Computed values

At the r2SCAN (VASP) level, La_Au at the (111) intrinsic stacking fault in Au (space group No. 225) (remark: this method missed its lab check) shows a change in the fault energy per 1% of sites (estimated for a dilute random solution) of -2.7 mJ/m².
At the r²SCAN level, Co substituting for Ti at the I2 intrinsic stacking fault on (0001) in Ti (space group No. 194) (remark: this method missed its lab check; a lower structure may be missing; this method probably overstates the magnetism) shows a change in the fault energy per 1% of sites (estimated for a dilute random solution) of -17.6 mJ/m².